First-principles data

* ordered LaAl0.5Ga0.5O3 (space group R-3): DFT (r2SCAN) (remark: doubtful: the cell and its end members may not have kept one structure) energy of mixing from LaAlO3 and LaGaO3 in the R-3c structure 3.526 meV/atom